Calculated properties

1. Al-site Co at the commensurate CoAl(110)/3C-SiC(111) heterointerface, Si-terminated on the SiC side, substituting on the most open Al site, one antisite atom per 0.90 nm², matched at 8:11 surface cells, rotated by 12.4°, SiC strained by 3.1% and -3.3%: r2SCAN meta-GGA (remark: not checked against measurements; an idealized interface, with no sites tried inside the SiC; the host has moments that may be an artifact; the interface was relaxed in a higher electronic state) solute segregation energy, referenced to a substitutional site in bulk CoAl (negative values favour segregation) -0.77 eV